Formula, Method, Remark, Stretched Hf-N bond length in the TS geometry (bond breaking) [Å], Transition-state N–H distance for the bond being formed [Å], "Magnitude of the imaginary vibrational wavenumber at the saddle point, slab kept rigid [cm-1]", net adsorbate charge at the transition state from Bader analysis [e], Zero-point energy correction to the forward activation energy [eV]
reaction Hf(N(CH3)2)3N* + H* → Hf(N(CH3)2)2N* + HN(CH3)2* on Hf/N-terminated HfN(100), rev-vdW-DF2, a much lower path may exist, 2.80, 1.41, 1308, -0.91, 0.03